Simulation summary

| Compound | Case | Theory | Remark | Result |
|---|---|---|---|---|
| phenol adsorbed on bare W(110) | molecular adsorbate, areal density 0.88 nm⁻² | vdW-DF2 | the same calculation in r2SCAN+rVV10 missed its lab check | adsorption energy (negative if bound) -0.83 eV |
| CH3CHCHN(CH3)CH3 adsorbed on Al-terminated θ-CuAl2(001) | - | rev-vdW-DF2 | this method missed its lab check | adsorption energy (negative if bound) -1.58 eV; formation energy (against CH4(g), NH3(g) and H2(g)) 3.41 eV |
| Hf(OEt)4 adsorbed on amorphous Al2O3 with 7.2 OH per nm² | molecular adsorbate, areal density 0.45 nm⁻² | HSE06-D3//r²SCAN+rVV10 | not checked against measurements; one small patch, and a learned potential made the glass; counts from the monomer, though the vapour can be largely dimers; the surface is metastable, as it has a lower form; a bond of the surface opens | adsorption energy (negative if bound) -2.74 eV |
| Si2Cl6 adsorbed on fluorinated monoclinic HfO2(-111), with 18.3 F per nm² | coverage 0.76 per nm², intact | ωB97M-V//r²SCAN+rVV10 | not checked against measurements; the surface is metastable, as it has a lower form | adsorption energy (negative if bound) -0.64 eV |
| BCl₃ adsorbed on bare α-quartz SiO₂(0001) with siloxane-bridge termination | molecular adsorbate, areal density 0.70 nm⁻² | RPBE-D3//r²SCAN+rVV10 | not checked against measurements | adsorption energy (negative if bound) -0.33 eV |
| NH₃ on Si(110) terminated by one H atom per surface Si atom | molecular adsorbate, areal density 0.80 nm⁻² | RPBE-D3//r²SCAN+rVV10 | not checked against measurements | adsorption energy (negative if bound) -0.14 eV |
| MoO₂Cl₂ adsorbed at the bare (001) face of monoclinic WO₃ | molecular adsorbate, areal density 0.92 nm⁻² | ωB97M-V//r²SCAN+rVV10 | not checked against measurements | adsorption energy (negative if bound) -1.08 eV |
| HCN_ads on ruthenium (0001) | - | rev-vdW-DF2 | this method missed its lab check | adsorption energy (negative if bound) -2.05 eV; formation energy (against CH4(g), NH3(g) and H2(g)) 1.16 eV |
| GaMe3 adsorbed on bare GaN(10-10) | coverage 1.01 per nm², intact | r²SCAN+rVV10 | not checked against measurements; at best metastable, as a reacted form is lower in r2SCAN+rVV10 | adsorption energy (negative if bound) -1.68 eV |
| C₂H₆/a-Si₃N₄ (4.3 NH₂ nm⁻², 4.3 NH nm⁻²) | molecular adsorbate, areal density 0.86 nm⁻² | rev-vdW-DF2//r²SCAN+rVV10 | not checked against measurements; one small patch, and a learned potential made the glass; the surface is metastable, as it has a lower form | adsorption energy (negative if bound) -0.26 eV |
| MoF₆ on the bare (101) surface of anatase TiO₂ | molecular adsorbate, areal density 0.86 nm⁻² | HSE06-D3//r²SCAN+rVV10 | not checked against measurements; at best metastable, as a reacted form is lower in r2SCAN+rVV10 | adsorption energy (negative if bound) -0.46 eV |
| atomic Cl adsorbed on Si-terminated ZrSi2(021) (axes c < a < b) | - | r²SCAN+rVV10//rev-vdW-DF2 | the same calculation in rev-vdW-DF2 missed its lab check | adsorption energy (negative if bound) -4.04 eV; formation energy (against HCl(g) and H2(g)) -1.77 eV |
| SnMe4 adsorbed on bare Cu(111) | molecular adsorbate, areal density 1.14 nm⁻² | rev-vdW-DF2 | the same calculation in r2SCAN+rVV10 missed its lab check | adsorption energy (negative if bound) -0.40 eV |
| SiCl₄ adsorbed on a freestanding MoS₂ monolayer with one S vacancy per 16 top-layer S sites | molecular adsorbate, areal density 0.72 nm⁻² | ωB97M-V//r²SCAN+rVV10 | not checked against measurements | adsorption energy (negative if bound) -0.54 eV |
| Mo((CH3)3CN)2(N(CH3)2)2 adsorbed on Mo(110) precovered with 11.4 Si per nm² | 1.75 nm² cell | r²SCAN+rVV10//rev-vdW-DF2 | the same calculation in rev-vdW-DF2 missed its lab check on clean surfaces; the surface itself rearranges | adsorption energy (negative if bound) -3.26 eV; change in adsorption energy from the clean surface (positive if weaker) 2.01 eV |
| CF4 adsorbed on bare TiN(100) | coverage 0.86 per nm², intact | rev-vdW-DF2 | the same calculation in r2SCAN+rVV10 missed its lab check; the program warned about an electronic state | adsorption energy (negative if bound) -0.21 eV |
| PF3 adsorbed on Ni/Si-terminated NiSi(111) | - | r²SCAN+rVV10//rev-vdW-DF2 | the same calculation in rev-vdW-DF2 missed its lab check | adsorption energy (negative if bound) -1.15 eV; formation energy (against HF(g), PH3(g) and H2(g)) -2.54 eV |
| HI on the (111) surface of rhodium precovered with 6.0 iodine atoms per nm² | slab area 1.01 × 10⁻¹⁴ cm² per cell | r²SCAN+rVV10//rev-vdW-DF2 | the same calculation in rev-vdW-DF2 missed its lab check on clean surfaces; the slab's lower magnetic state isn't used | adsorption energy (negative if bound) -0.72 eV |
| HF on the mixed aluminum/rhodium-terminated RhAl (110) surface | - | optB88-vdW//rev-vdW-DF2 | the same calculation in rev-vdW-DF2 missed its lab check | adsorption energy (negative if bound) -0.26 eV |
| ZrCl₄ adsorbed on Ge(100)-(2×1) with one OH and one H per dimer, all OH on the same side of the row | molecular adsorbate, areal density 0.78 nm⁻² | ωB97M-V//r²SCAN+rVV10 | not checked against measurements; at best metastable, as a reacted form is lower in r2SCAN+rVV10 | adsorption energy (negative if bound) -1.84 eV |
| O₂ on the (111) surface of iridium precovered with 5.8 oxygen atoms per nm² | slab area 1.03 × 10⁻¹⁴ cm² per cell | r²SCAN+rVV10//rev-vdW-DF2 | the same calculation in rev-vdW-DF2 missed its lab check on clean surfaces | adsorption energy (negative if bound) -1.30 eV; change in adsorption energy from the clean surface (positive if weaker) 0.24 eV |
| AlMe2(OiPr) adsorbed on bare amorphous InGaZnO4 | coverage 0.86 per nm², intact | r²SCAN+rVV10 | not checked against measurements; one small patch, and a learned potential made the glass; counts from the monomer, though the vapour can be largely dimers | adsorption energy (negative if bound) -3.40 eV |
| CO adsorbate on a hydroxylated Y₂O₃(111) surface (bixbyite structure) with a bridging OH coverage of 3.1 per nm² | molecular adsorbate, areal density 0.52 nm⁻² | RPBE-D3//r²SCAN+rVV10 | not checked against measurements | adsorption energy (negative if bound) -0.30 eV |
| SiHCl3 adsorbed on bare cubic TaN(100), distorted | coverage 0.65 per nm², intact | r²SCAN+rVV10 | this method missed its lab check; partly dissociated, with a bond stretched by over 18%; the thin slab distorts; the surface is metastable, as it has a lower form; at best metastable, as a reacted form is lower in r2SCAN+rVV10 | adsorption energy (negative if bound) -3.04 eV |